The reaction Y* + SnCl4(g) → [1 Sn in Y's place, with 1 Cl adsorbed]* + YCl3(g) at a top Y atom (originally bonded to 5 O) on clean bixbyite Y$_{2}$O$_{3}$(111) (1.94 nm² cell) was studied in HSE06-D3(BJ)//r²SCAN+rVV10 (remark: not checked against measurements), where its reaction energy for the conversion step equals -0.57 eV.
The reaction Cu* + MoF6(g) → [1 Mo in Cu's place, with 5 F adsorbed]* + CuF(g) at a top Cu atom (originally bonded to 1 O) on clean Cu$_{2}$O(111) slab (1.24 nm² cell) was studied in RPBE//r²SCAN+rVV10 (remark: not checked against measurements; another spin state is close in energy; its electronic state is in doubt; the new atom lies far from the old one's site), where its reaction energy for the conversion step equals 0.89 eV.
The reaction Ti* + 2 Al(C2H5)3(g) → [2 Al in Ti's place, with 2 C2H5 adsorbed]* + Ti(C2H5)4(g) at a top Ti atom (originally bonded to 5 O) on (110) face of rutile TiO$_{2}$ without adsorbates (1.15 nm² cell) was studied in HSE06-D3(BJ)//r²SCAN+rVV10 (remark: not checked against measurements; a state may be metastable; sensitive to the slab's thickness; the new atom lies far from the old one's site), where its reaction energy for the conversion step equals -2.54 eV.
The reaction Co* + HfCl4(g) → [1 Hf in Co's place, with 2 Cl adsorbed]* + CoCl2(g) at a top Co atom (originally bonded to 5 O) on clean CoO(100) slab (1.42 nm² cell) was studied in HSE06-D3(BJ)//r²SCAN+rVV10 (remark: not checked against measurements), where its reaction energy for the conversion step equals -1.94 eV.
Within r²SCAN+rVV10, the reaction Sc* + NbCl5(g) → [1 Nb in Sc's place, with 2 Cl adsorbed]* + ScCl3(g) at a top Sc atom (originally bonded to 5 O) on bare bixbyite Sc2O3(111) (1.67 nm² cell) (remark: not checked against measurements) is found to have a reaction energy for the conversion step of -3.33 eV.
Within rev-vdW-DF2//r²SCAN+rVV10, the reaction Si* + 2 Al(CH3)3(g) → [2 Al in Si's place, with 2 CH3 adsorbed]* + Si(CH3)4(g) at a top Si atom (originally bonded to 4 O) on amorphous SiO$_{2}$ containing 1.4 free OH per nm² (1.45 nm² cell) (remark: not checked against measurements; a state may be metastable; another Si also takes a fifth neighbour, which the equation doesn't show; one patch of a glass that a learned potential made; the site is in a strained three-membered ring; the surface is metastable, as it has a lower form) is found to have a reaction energy for the conversion step of -4.69 eV.